Computed values

Task: estimate the DFT (r2SCAN) result for La2CrFeB8 (space group Amm2).
Answer: average nearest-neighbor distance around Fe (CN = 11) 2.335 Å